Simulation summary

According to r2SCAN ΔSCF on r2SCAN+rVV10 geometries, a surface Hf atom (bonded to 8 O; 4.2 Å below the adsorbate-free surface's top heavy atom) beside reacted F2 (split into 2 × F (on Hf)) on hydroxyl-covered monoclinic HfO2(001) with a bridging OH density of 7.6 × 10¹⁴ cm⁻² (adsorbed at an areal density of 0.95/nm²) (remark: its lab check passed, but had no case like this; other products may be lower; less sure for a transition metal in a compound) has a Hf 4f7/2 relative binding energy (substrate line set to zero) of 0.24 eV, a Hf 4f7/2 CLS in the initial-state approximation, relative to the substrate peak of 0.23 eV and a relaxation contribution to the Hf 4f7/2 chemical shift with respect to the substrate peak of 0.01 eV.
According to r2SCAN+rVV10, one Ne atom in amorphous InGaZnO4 (at one cell's lowest site, centred 2.09 Å from the nearest atom of the undisturbed glass, closest contact Ne to O 2.42 Å) (remark: not checked against measurements; a learned potential made the glass) has an incorporation energy E_inc (free-gas reference, negative means bound) of 0.47 eV and a zero-point energy (ZPE) contribution to the energy of solution of 0.03 eV.
At the HSE06 on r2SCAN geometries level, an O atom (bonded to 1 In and 2 Ga at 1.86 to 2.18 Å) in amorphous In-Ga-O with In:Ga = 1:2 (pristine, quenched model 7) (remark: such values missed their lab check; a learned potential made the glass) shows a ¹⁷O QCC (C_Q) of 5.39 MHz.
According to HSE06 on r2SCAN geometries, an O atom (bonded to 4 Zn; 3.18 Å from the defect) at an O vacancy holding one H (charge +1; as H on metal; the missing O was bonded to 1 Ga and 2 Zn; nearest metals Ga at 1.8 Å, Zn at 1.9 Å, Zn at 2.6 Å, Zn at 3.4 Å and Ga at 3.4 Å) in amorphous Ga-Zn oxide (Ga:Zn = 1:2) (remark: such values missed their lab check; a learned potential made the glass) has a ¹⁷O QCC (C_Q) of 2.35 MHz.